DFT results

- bare α-quartz SiO2(0001), closed by siloxane bridges, band of the antisymmetric C-H stretch of CH3 bonded to N (the higher in wavenumber of 2 such; one mode per cell) at the reacting site after the step SiMe3(NMe2) → SiMe3* + NMe2*, in-plane cell area of 1.4 nm²: GGA-PBEsol (remark: the product may have lower forms) mean length of the stretching bonds 1.100 Å